Simulation summary

According to optB88-vdW, Na2LaYTe2S2 in P2/m (remark: doubtful: it includes the strain energy of another functional's geometry) has a formation energy of -1.72 eV atom⁻¹.
According to MS1, La5Tl3 in I4/mcm (remark: doubtful: it includes the strain energy of another functional's geometry) has a formation energy of -0.49 eV atom⁻¹.
According to hybrid DFT (HSE06), RhGa4 in P-421c (remark: doubtful: it includes the strain energy of another functional's geometry) has a formation energy of -0.39 eV atom⁻¹.
At the WC level, ScAgHfS4 in Imma (remark: doubtful: it includes the strain energy of another functional's geometry) shows a formation energy of -1.44 eV atom⁻¹.
According to DFT (LDA), Ba2ZnSn in Fm-3m (remark: doubtful: it includes the strain energy of another functional's geometry) has a formation energy of -0.46 eV atom⁻¹.
At the PET-OMat-S (machine-learned potential) level, Cu4Mg2TiSnS2Te6 in Cm shows a formation energy of -0.45 eV atom⁻¹.
At the DFT-PBEsol level, ordered GeHf0.5Ti0.5O3 in R3m shows a formation energy of -2.39 eV atom⁻¹.
At the hybrid DFT (HSE06) level, Si8P7N in Cm shows a formation energy of -0.09 eV atom⁻¹.
According to DFT-PBEsol, Ca4Ag4Bi3Sb in Pm has a formation energy of -0.61 eV atom⁻¹.
According to r²SCAN+D3(BJ), Sr3Cu2AgZn3 in P-62c has a formation energy of -0.08 eV atom⁻¹.
According to DFT (LDA), Si4C3Ge in Pmc21 (remark: doubtful: it includes the strain energy of another functional's geometry) has a formation energy of 0.05 eV atom⁻¹.
According to DFT (r2SCAN), Sc2AgGa2 in C2/m has a formation energy of -0.55 eV atom⁻¹.
At the DFT-PBEsol level, Hf4NiAl in P4/mcc shows a formation energy of -0.29 eV atom⁻¹.
According to PET-MAD-S 1.6 (machine-learned potential), Ca2Ag3In2 in C2/m has a formation energy of -0.33 eV atom⁻¹.
According to hybrid DFT (HSE06), CaMgIn in P-62m (remark: doubtful: it includes the strain energy of another functional's geometry) has a formation energy of -0.36 eV atom⁻¹.
At the vdW-DF2 level, Sc3Cu in Pnma (remark: doubtful: it includes the strain energy of another functional's geometry) shows a formation energy of -0.15 eV atom⁻¹.
According to r²SCAN+D3(BJ), a two-dimensional (2D) nanosheet of CaSn2O3 in Pnma (1 layer thick) has a formation energy of -1.96 eV atom⁻¹.
According to SevenNet-l3i5+D3(BJ) (machine-learned potential), ZrS2I2 in P-1 has a formation energy of -1.19 eV atom⁻¹.
According to MS-PBEl, BaTiPt in P4/nmm (remark: doubtful: it includes the strain energy of another functional's geometry) has a formation energy of -0.58 eV atom⁻¹.
According to r²SCAN+rVV10, Ge2TeSe6 in C2/m has a formation energy of -0.10 eV atom⁻¹.
According to SCAN+rVV10, NbPd2 in I4/mmm (remark: doubtful: it includes the strain energy of another functional's geometry) has a formation energy of -0.46 eV atom⁻¹.
At the DFT-PBEsol level, HfTaAg in P4/nmm shows a formation energy of -0.07 eV atom⁻¹.
At the SevenNet-0 (machine-learned potential) level, TiNb2N3 in P-6m2 shows a formation energy of -1.19 eV atom⁻¹.
According to DFT (r2SCAN), Ir3S8 in R-3 has a formation energy of -0.45 eV atom⁻¹.